At the PBEsol on HSE06 geometries level, a C vacancy neighboring a F dopant on a C site (V_{C}–F_{C}) in 4H-SiC (4H polytype, charge 0, spin 1/2, on the quasi-cubic site of C and the quasi-cubic site of C, about C1 symmetry, nucleus: Si with 4 C at 1.88 to 1.92 Å, 3.11 Å from the atom with the most spin) (remark: the isotropic part lacks core polarization) shows an isotropic part of the ²⁹Si hyperfine tensor of -59.6 MHz and a ²⁹Si dipolar hyperfine coupling T (A∥ = a_iso + 2T) of -1.53 MHz.

According to r²SCAN ΔSCF, an Au dopant on a Hf site (Au_{Hf}) in monoclinic HfO2 (space group P21/c) (charge -3, atom: O with 2 Hf at 1.99 to 2.17 Å, 1 Au at 2.01 Å and 2 O at 2.42 to 2.58 Å, 2.0 Å from the defect) (remark: such values missed their lab check) has an O 1s BE shift referenced to the same crystallographic site in the pristine host of -0.67 eV, an O 1s binding energy minus its site-averaged value in the defect-free lattice of -0.91 eV, an initial-state O 1s binding-energy shift with respect to the corresponding site in the pristine crystal of -0.39 eV and a ΔE_B(O 1s) due to final-state effects (vs. the same site in the pristine host) of -0.28 eV.

At the ωB97M-V//ωB97X-D3(BJ) level, the gas-phase dissociation WCl5(NHMe2)⁺ → WCl4(NHMe2)⁺ + Cl (remark: not checked against measurements; far from the other functionals) shows a 0 K dissociation energy of 1.93 eV.

According to RPBE//rev-vdW-DF2, loss of one I atom from adsorbed AlClI3 to the surface, forming AlClI2* and I*, on Al-terminated Al3Ti(110) (remark: this method puts whole depositions too far uphill; a bond is so stretched that an adsorbate may be little more than its pieces) has a ΔE of reaction with adsorbates at infinite separation of -0.94 eV.

At the HSE06 on r²SCAN geometries level, an O atom (bonded to 1 In and 3 Zn; 3.88 Å from the defect) at interstitial H (charge +1; as a hydroxyl; nearest metals Zn at 2.4 Å, Zn at 2.4 Å, Zn at 2.6 Å, Zn at 2.7 Å and Zn at 2.7 Å) in amorphous In-Zn-O with In:Zn = 1:5 (remark: such values missed their lab check; a learned potential made the glass) shows a ¹⁷O NMR quadrupolar coupling parameter C_Q of -3.13 MHz.

At the r2SCAN level, an O atom (bonded to 1 In, 1 Ga and 1 Zn; 2.93 Å from the defect) at interstitial H (charge -1; as H on metal; nearest metals Zn at 1.8 Å, In at 1.9 Å, Zn at 2.9 Å, Ga at 3.0 Å and Zn at 3.2 Å) in amorphous In-Ga-Zn oxide (In:Ga:Zn = 1:1:2) (remark: not checked against measurements; a learned potential made the glass; usually not the lowest form at this charge; without the cell's charged background, about 0.2 eV higher per unit of positive charge; with the core hole its sign may differ) shows an O 1s binding energy shift without final-state effects, relative to the O average in the defect-free film of -0.28 eV and an initial-state O 1s core-level binding energy shift relative to the same atom in the defect-free structure of -0.08 eV.

According to ωB97X-D3(BJ), gaseous BH3(py)⁺ (doublet, cation of: trihydrido(pyridine)boron) has a net atomic charge of boron in the Hirshfeld scheme of 0.14 e, a least positive Hirshfeld partial charge on a single terminal hydrogen at the boron center of -0.03 e, a Hirshfeld charge of the most positive terminal H attached to the central B of 0.09 e, a Hirshfeld charge on the pyridine ligand of 0.69 e, a Hirshfeld spin population ρ_spin(B) of 0.41 and a lowest Hirshfeld spin population among terminal H ligands on the B center of 0.02.

According to harmonic transition-state theory on RPBE//rev-vdW-DF2, the CHCNC* fragmentation step giving CHC* + CN* on an Ru(10-15) slab has a log10(k_1/s⁻¹), forward step, T = 200 °C of 9.9, a log10(k_1/s⁻¹), forward step, T = 300 °C of 10.7, a log10(k_1/s⁻¹), forward step, T = 400 °C of 11.2 and a log10 of the backward rate constant in site⁻¹ s⁻¹ at 300 °C and unit coverages of -6.6.

At the ωB97M-V/SMD//B3LYP-D4 level, F⁻-induced Si–Sn bond scission in the SiGeSn model cluster SiF3-SnH3 in water (3 further explicit waters, etchant at 1 mol/L, associative path) (remark: this method missed its lab check; no saddle was found, so a constrained structure stands in for it) shows an activation free energy from the separated reactants to the first transition state (Si–F bond formation) at 25 °C of 28.2 kJ mol⁻¹.

At the ωB97X-D3(BJ) level, the gas-phase ligand exchange IrCp(CO)2 + AlH3 → IrH(CO)2 + AlH2Cp shows an entropy of reaction at 298 K and 1 bar of 46.0 J/(mol K) and a zero-point energy correction to the reaction enthalpy of 3.0 kJ mol⁻¹.

At the r2SCAN level, an O vacancy (charge +1; the missing O was bonded to 3 Ga; nearest metals Ga at 1.7 Å, Ga at 1.9 Å, Ga at 2.1 Å, Ga at 2.8 Å and Zn at 3.1 Å) in amorphous Ga-Zn-O with Ga:Zn = 5:1 (remark: not checked against measurements; a learned potential made the glass; this form is never the stable one in HSE06) shows an overall ESR hyperfine broadening from In, Ga and H nuclei (standard deviation σ) of 74.5 mT, an rms EPR linewidth ΔB_rms (whole pattern, In, Ga and H hyperfine structure, top-contributing nucleus left out) of 10.7 mT and a spin PR (fraction of the ~170-atom supercell) of 0.042.

At the a collision-limit estimate on ωB97M(2)//PBE0-D3(BJ) level, the gas-phase reaction ReBr5 → ReBr4 + Br (remark: not checked against measurements; a ground state's spin is unsure) shows a common logarithm of an upper bound on the high-pressure-limit rate constant in s⁻¹ at 200 °C of -5.5, a common logarithm of an upper bound on the high-pressure-limit rate constant in s⁻¹ at 300 °C of -1.6 and a common logarithm of an upper bound on the high-pressure-limit rate constant in s⁻¹ at 400 °C of 1.2.

According to PBE0-D3(BJ)//ωB97X-D3(BJ), gaseous PtI4 (name: platinum tetraiodide) (remark: not checked against measurements) has an adiabatic ionisation potential (AIP) for forming the rearranged cation of 8.27 eV and an adiabatic electron affinity E_ea of 4.21 eV.

At the CCSD(T) with measured sublimation enthalpies level, the overall reaction MoCl4(g) + (4/3) SiH3CH3(g) = Mo(s) + (4/3) SiCl3CH3(g) + 2 H2(g) shows an enthalpy of reaction at 298 K of -4.13 eV.

According to transition-state theory on ωB97M(2)//ωB97M-V, the gas-phase reaction Rh(thd)(CO)2 + H2 → RhH(CO)2 + Hthd (thd: 2,2,6,6-tetramethyl-3,5-heptanedionato) (remark: not checked against measurements; the saddle lies below the separated products; oxidative addition wasn't searched) has a log10 of the pseudo-first-order rate constant in s⁻¹ at 100 Pa of co-reactant and 200 °C of -9.4, a log10 of the pseudo-first-order rate constant in s⁻¹ at 100 Pa of co-reactant and 300 °C of -7.0 and a log10 of the pseudo-first-order rate constant in s⁻¹ at 100 Pa of co-reactant and 400 °C of -5.3.

According to DD-PBE0, a molecule of N2 occupying an interstice of a low-density amorphous InGaZnO4 network (mass density 5.24 g/cm³) (Fermi level at the conduction band minimum, against N2 gas) (remark: a learned potential made the glass; not checked against measurements; without dispersion) has a σ(E_f) across void-adjacent sites for q = 0 of 0.14 eV.